Computed values

Compound, Symmetry, System, Functional, Theoretical lowest direct band-gap energy E_dir [eV], lab value
perovskite-type rubidium niobate, #38, +2% equibiaxial strain in (001), DFT-PBE, 2.975, -
monoclinic TiSiO4 (titanium orthosilicate), #3, -1.5% equibiaxial strain in (001), DFT-HSE06, 5.833, -
orthorhombic ZnGeO2, #36, -, TASK, 3.050, -
2H-zinc(II) sulfide, -, -1.6% equibiaxial strain in (0001), GLLB-SC, 3.816, "unstrained ZnS (2H, P63mc): band gap 3.91 eV (2 K, gap at Gamma)"